{"compound": "gas-phase reaction [GaMe2(OAc)]2 → 2 GaMe2(OAc)", "method": "ωB97M-V//PBE0-D3(BJ)", "remark": "not checked against measurements", "dissociation enthalpy at 298 K [kJ/mol]": 80.9, "Gibbs energy of reaction at 298 K and 1 bar [kJ/mol]": 23, "Gibbs energy of reaction at 500 K and 1 bar [kJ/mol]": -18, "Gibbs energy of reaction at 700 K and 1 bar [kJ/mol]": -58}
{"compound": "gas-phase dissociation GeMe(OH)3 → Ge(OH)3 + CH3", "method": "r²SCAN-D4//ωB97X-D3(BJ)", "remark": "not checked against measurements", "bond dissociation energy at 0 K [eV]": 3.17}
{"compound": "the aqueous cleavage of the Ge-H bond of GeH(GeH3)2-H (a cluster model of germanium) by OH⁻ with N(CH3)4⁺", "system": "3 further explicit waters, etchant at 1 mol/L, its parts already together, direct path with no adduct", "method": "B3LYP-D4/C-PCM", "remark": "this method missed its lab check; rough, as its top isn't a saddle; ωB97M-V's barriers for Ge and SiGe are far above those from measured etch rates", "Gibbs energy rise at 25 °C (between the two points that set ωB97M-V's barrier) [kJ/mol]": 129.8}
{"compound": "Ru(101̄5) slab with adsorbed Al(acac)(CH₃)₂", "system": "acac: acetylacetonate", "method": "r²SCAN+rVV10//rev-vdW-DF2", "remark": "the same calculation in rev-vdW-DF2 missed its lab check on binding energies; some starts fell apart, so it may be short-lived", "harmonic free energy of adsorption at 10 Pa (200 °C) [eV]": -1.97, "harmonic free energy of adsorption at 10 Pa (300 °C) [eV]": -1.63, "harmonic free energy of adsorption at 10 Pa (400 °C) [eV]": -1.31}
{"compound": "SiF4 adsorbed on bare monoclinic HfO2(-111)", "system": "coverage 0.76 per nm², reacted: split into SiF3 (on Hf and O) and F (on Hf), 1 Si-F bond opened", "method": "RPBE-D3//r²SCAN+rVV10", "remark": "not checked against measurements; other products may be lower", "reactive adsorption energy from the gas (negative if exothermic) [eV]": -1.68}
{"compound": "cobalt monosilicide(3 0 1) slab", "space_group": "P2₁3, #198", "system": "outer planes as cut: Co/Co/Co/Si at depths of 0.0/0.1/0.3/0.6 Å", "method": "RPBE//rev-vdW-DF2", "remark": "not checked against measurements", "surface energy (at mid-range chemical potentials) [J/m2]": 2.38}
{"compound": "amorphous In-Ga-Zn oxide (In:Ga:Zn = 1:3:2)", "system": "O atom (bonded to 2 Ga and 1 Zn; 3.00 Å from the defect) at interstitial H (charge -1; as H on metal; nearest metals In at 1.8 Å, Zn at 2.2 Å, Zn at 2.9 Å, Zn at 2.9 Å and Ga at 3.1 Å)", "method": "DFT-r2SCAN", "remark": "such values missed their lab check; a learned potential made the glass; usually not the lowest form at this charge; includes a lasting rearrangement of the glass", "quadrupole coupling C_Q of ¹⁷O [MHz]": 5.96, "field-gradient asymmetry η": 0.16}
{"compound": "single hydrogen atom at an oxygen vacancy site in amorphous In-Ga-Zn oxide, cation ratio In:Ga:Zn = 3:2:1", "system": "mean of the values at the individual sites", "method": "HSE06 + transition-state theory with r²SCAN prefactors", "remark": "a learned potential made the glass; not checked against measurements; in r2SCAN it would probably ionise first at some sites", "log10 of the lowest-barrier hop's rate per second (charge +1, from H on metal to a hydroxyl, at 100 °C)": -3.0, "log10 of the lowest-barrier hop's rate per second (charge +1, from H on metal to a hydroxyl, at 250 °C)": 1.6, "log10 of the lowest-barrier hop's rate per second (charge +1, from H on metal to a hydroxyl, at 400 °C)": 4.2}
{"compound": "aqueous-phase reaction of water with SiH₂(OSiH₃)–OSiH₃ (hydrogen silsesquioxane cluster model) that breaks the Si–O bond", "system": "model with 3 extra explicit waters, reacting associatively in pure water", "method": "ωB97M-V/SMD//B3LYP-D4", "remark": "this method missed its lab check; in ωB97M-V/SMD it lies below a neighboring minimum, so is no barrier from that side", "Gibbs energy of the third transition state relative to the separated reactants (Si-O breaks and H transfer, 25 °C) [kJ/mol]": 68.8}
{"compound": "free-standing GaS monolayer with P at the S site", "method": "DFT-HSE06", "remark": "a lower bound, as the guest's own compounds aren't counted; not checked against measurements", "formation energy when neutral (Ga-rich, with P from black P) [eV]": 0.56, "formation energy when neutral (S-rich, with P from black P) [eV]": 2.11}
{"compound": "C2H5SH(ads) on clean Al(111)", "system": "undissociated, 0.91 molecules/nm²", "method": "r²SCAN+rVV10", "work function change on adsorption [eV]": -0.78}
{"compound": "bare RuAl(110)", "system": "Si atom (bonded to 4 I, and to Al of the surface) of intact adsorbed SiI4, coverage 1.00 per nm²", "method": "r²SCAN+rVV10", "remark": "at best metastable, as a reacted form is lower", "shortest bond length Si-I [Å]": 2.53, "longest bond length Si-I [Å]": 2.83, "bond length Si-Al (to the surface) [Å]": 2.64, "height above the adsorbate-free surface's top heavy atom [Å]": 2.7}